Simulation summary

At the r²SCAN level, the neutral Cu vacancy (VCu) (site 1 of 2) in tetragonal Cu3Sn (#139) (calculated in a cell of 32 atoms) shows an average displacement of first-nearest-neighbor atoms away from the defect site of -0.001 Å and a maximum host-atom displacement of 0.055 Å.
At the r²SCAN level, a neutral C antisite on the Al site (CAl) in trigonal Ta5WAl2C4 (#164) (calculated in a cell of 48 atoms) shows an average displacement of first-nearest-neighbor atoms away from the defect site of -0.025 Å and a maximum host-atom displacement of 0.151 Å.